formula; system; functional; remark; result
pristine cobalt (0001) substrate; C atom (bonded to F and 2 C, and to Co of the surface) of intact adsorbed hexafluorobutadiene, coverage 1.19 per nm²; r²SCAN+rVV10; -; "r(C-F) 1.35 Å; minimum bond distance r_min(C–C) 1.43 Å; largest bond length d(C–C) 1.44 Å; C(adsorbate)-Co(surface) bond distance 1.97 Å; height above the topmost non-hydrogen atom of the adsorbate-free surface 2.2 Å"
Ru(0001), with a full layer of H in fcc hollows; "C atom (in C4HF6; bonded to 2 F and C) of reacted hexafluorobutadiene (turned into C4HF6 (with H from the slab, on Ru)), coverage 0.99 per nm²"; r²SCAN+rVV10; other products may be lower; "r(C-F) 1.31 Å; internuclear distance of the carbon-carbon bond 1.35 Å; height above the topmost non-hydrogen atom of the adsorbate-free surface 3.2 Å"
bare CoSi2(111), ending in a Si-Co-Si trilayer; "C atom (in CF; bonded to F, and to 2 Si and 2 Co of the surface) of reacted CF2 (split into CF (on Co and Si) and F (on Si)), coverage 0.91 per nm²"; r²SCAN+rVV10; other products may be lower; "r(C-F) 1.40 Å; minimum adsorbate–substrate bond length d(C–Si) 1.83 Å; longest C–Si bond length to the surface 2.06 Å; minimum adsorbate–substrate bond length d(C–Co) 1.96 Å; longest C–Co bond length to the surface 2.04 Å; height above the topmost non-hydrogen atom of the adsorbate-free surface 0.3 Å"
clean RuAl(110) surface; C atom (bonded to F, and to 2 Ru of the surface) of intact adsorbed CF, coverage 1.00 per nm²; r²SCAN+rVV10; at best metastable, as a reacted form is lower; "r(C-F) 1.33 Å; C(adsorbate)-Ru(surface) bond distance 1.92 Å; height above the topmost non-hydrogen atom of the adsorbate-free surface 1.3 Å"
bare NiAl(110); C atom (bonded to F, and to 2 Ni and 2 Al of the surface) of intact adsorbed CF, coverage 1.08 per nm²; r²SCAN+rVV10; at best metastable, as a reacted form is lower; "r(C-F) 1.38 Å; C(adsorbate)-Ni(surface) bond distance 1.90 Å; C(adsorbate)-Al(surface) bond distance 2.16 Å; height above the topmost non-hydrogen atom of the adsorbate-free surface 0.9 Å"
pristine molybdenum (110) substrate; C atom (bonded to F and 2 C, and to Mo of the surface) of intact adsorbed hexafluorobutadiene, coverage 0.89 per nm²; r²SCAN+rVV10; at best metastable, as a reacted form is lower; "r(C-F) 1.36 Å; internuclear distance of the carbon-carbon bond 1.43 Å; C(adsorbate)-Mo(surface) bond distance 2.22 Å; height above the topmost non-hydrogen atom of the adsorbate-free surface 2.4 Å"
clean Si(100)-p(2×2) with buckled dimers; "C atom (bonded to F and 2 C, and to Si of the surface; one of 2 alike) of intact adsorbed hexafluorobutadiene, coverage 0.85 per nm²"; r²SCAN+rVV10; -; "r(C-F) 1.37 Å; minimum bond distance r_min(C–C) 1.57 Å; largest bond length d(C–C) 1.62 Å; C(adsorbate)-Si(surface) bond distance 2.02 Å; height above the topmost non-hydrogen atom of the adsorbate-free surface 1.3 Å"
amorphous SiO2 with a surface Si-CH3 density of 4.1 nm⁻²; "C atom (in C4F5; bonded to 2 F and 2 C) of reacted hexafluorobutadiene (split into C5H3F5 (with CH3 from the slab, with no bond to the surface) and F (on Si)), coverage 0.69 per nm²"; r²SCAN+rVV10; "one small patch, and a learned potential made the glass; other products may be lower"; "r(C-F) 1.36 Å; minimum bond distance r_min(C–C) 1.43 Å; largest bond length d(C–C) 1.48 Å; height above the topmost non-hydrogen atom of the adsorbate-free surface -0.4 Å"